Simulation summary

Crystal, Symmetry, Functional, Net magnetic moment [μB/atom]
Co8(HPO2Cl)(H2PO2)7Cl8·8H2O, "P1, no. 1", r2SCAN+U+rVV10, 0.00
TaNb4C5, "Immm, no. 71", r2SCAN, 0.00
Li3Cu3Zn2Al6S14, C222, HSE06, 0.00
silver tantalate, "C2/m, no. 12", HSE06, 0.00